atomic F adsorbed on Ru(0001) precovered with 5.9 I per nm², 1.02 nm² cell by optB88-vdW//rev-vdW-DF2 (remark: the same calculation in rev-vdW-DF2 missed its lab check on clean surfaces) → adsorption energy (negative if bound) -4.32 eV, change in adsorption energy from the clean surface (positive if weaker) -0.07 eV
CF<sub>2</sub> on the clean, siloxane-closed (0001) surface of α-quartz SiO<sub>2</sub>, associative (non-dissociative) adsorption at 0.70 nm⁻² by rev-vdW-DF2//r2SCAN+rVV10 (remark: not checked against measurements) → adsorption energy (negative if bound) -0.15 eV
GaMe3 adsorbed on bare GaAs(110), coverage 0.74 per nm², intact by rev-vdW-DF2//r2SCAN+rVV10 (remark: the same calculation in r2SCAN+rVV10 missed its lab check; at best metastable, as a reacted form is lower in r2SCAN+rVV10) → adsorption energy (negative if bound) -0.76 eV
SiMeCl3 adsorbed on bare Si(100), with buckled dimers (p(2×2)), coverage 0.85 per nm², intact by RPBE-D3//r2SCAN+rVV10 (remark: the same calculation in r2SCAN+rVV10 missed its lab check; at best metastable, as a reacted form is lower in r2SCAN+rVV10) → adsorption energy (negative if bound) -0.42 eV
MoH2Cp2 adsorbed on Mo(110) precovered with 4.6 NH per nm², supercell area of 1.75 nm² by RPBE//rev-vdW-DF2 (remark: the same calculation in rev-vdW-DF2 missed its lab check on clean surfaces) → adsorption energy (negative if bound) -1.54 eV
MeSH adsorbed on hydroxylated anatase TiO2(001), with 4.7 terminal OH per nm², coverage 0.78 per nm², intact by rev-vdW-DF2//r2SCAN+rVV10 (remark: not checked against measurements; the real surface's reconstruction is left out) → adsorption energy (negative if bound) -0.49 eV
RuF4 adspecies on the Al termination of RuAl(100) by RPBE//rev-vdW-DF2 (remark: the same calculation in rev-vdW-DF2 missed its lab check) → adsorption energy (negative if bound) -7.14 eV, formation energy (against Ru(s), HF(g) and H2(g)) -3.57 eV
cyclo[CH(SiH<sub>3</sub>)CHCHCHCH] on Si-terminated IrSi(011) (axes b < a < c) by rev-vdW-DF2 (remark: this method missed its lab check; some starts fell apart, so it may be short-lived) → adsorption energy (negative if bound) -1.70 eV, formation energy (against SiH4(g), CH4(g) and H2(g)) 4.29 eV
GeH<sub>4</sub> on 2×1-reconstructed Si<sub>0.5</sub>Ge<sub>0.5</sub>(100) with both atoms of each dimer capped by one H, associative (non-dissociative) adsorption at 0.82 nm⁻² by HSE06-D3//r2SCAN+rVV10 (remark: not checked against measurements; one random arrangement of the alloy) → adsorption energy (negative if bound) -0.32 eV
AlMe3 adsorbed on fluorinated wurtzite ZnO(10-10), with 11.9 F per nm², associative (non-dissociative) adsorption at 0.75 nm⁻² by HSE06-D3//r2SCAN+rVV10 (remark: not checked against measurements; counts from the monomer, though the vapour can be largely dimers; the surface is metastable, as it has a lower form; a bond of the surface opens) → adsorption energy (negative if bound) -1.60 eV
HCl adsorbed on InP(100)-(2×2), ending in P dimers with one H each, coverage 0.72 per nm², intact by HSE06-D3//r2SCAN+rVV10 (remark: not checked against measurements) → adsorption energy (negative if bound) -0.44 eV
AlCl3 adsorbed on GaN(0001), with H on three in four of the top Ga atoms, associative (non-dissociative) adsorption at 0.95 nm⁻² by ωB97M-V//r2SCAN+rVV10 (remark: not checked against measurements; partly dissociated, with a bond stretched by over 18%; the slab has an unscreened polarization field; counts from the monomer, though the vapour can be largely dimers; a bond of the surface opens) → adsorption energy (negative if bound) -2.29 eV
TaCl<sub>5</sub> adsorbed on the fluorinated α-Al<sub>2</sub>O<sub>3</sub>(0001) surface with a bridging F density of 15.3 nm⁻², associative (non-dissociative) adsorption at 0.73 nm⁻² by rev-vdW-DF2//r2SCAN+rVV10 (remark: not checked against measurements) → adsorption energy (negative if bound) -0.30 eV
BF<sub>3</sub> on clean NiAl(110), associative (non-dissociative) adsorption at 1.08 nm⁻² by rev-vdW-DF2 (remark: the same calculation in r2SCAN+rVV10 missed its lab check) → adsorption energy (negative if bound) -0.22 eV
Hf(NEt2)4 adsorbed on hydroxylated monoclinic HfO2(-111), with 2.3 terminal OH and 2.3 bridging OH per nm², associative (non-dissociative) adsorption at 0.57 nm⁻² by RPBE-D3//r2SCAN+rVV10 (remark: not checked against measurements; at best metastable, as a reacted form is lower in r2SCAN+rVV10) → adsorption energy (negative if bound) -1.41 eV
cyclo[CH(CH<sub>3</sub>)CH<sub>2</sub>CH<sub>2</sub>CH<sub>2</sub>CH<sub>2</sub>]* on Ir(211) by RPBE//rev-vdW-DF2 (remark: the same calculation in rev-vdW-DF2 missed its lab check) → adsorption energy (negative if bound) 0.19 eV, formation energy (against CH4(g) and H2(g)) 5.04 eV